Calculated properties

crystal; space group; system; functional; remark; result
SnGe3; P-4m2; +1% biaxial strain in the (100) plane; GGA-PBE; -; "cell parameter along the c axis 6.072 Å; crystallographic density Dx 5.112 g/cm³; nearest-neighbor distance averaged over all atoms 2.577 Å; min. Sn–1NN distance 2.667 Å; longest Sn–neighbour distance in the first coordination sphere 2.675 Å; strain component in the direction normal to (100) -0.497 %"
YbMg2SbBi; P3m1; -; GGA-PBE; doubtful; "cell parameter along the c axis 7.608 Å; longest Mg–neighbour distance in the first coordination sphere 3.363 Å"